DFT results

Calculations on Ga2AlIn3N6 (space group Cm) with DFT-PBE (remark: doubtful: it includes the strain energy of another functional's geometry) yield a ΔH_mix relative to InGaN2 (Cm) and InAlN2 (Cm) of 6.875 meV/atom.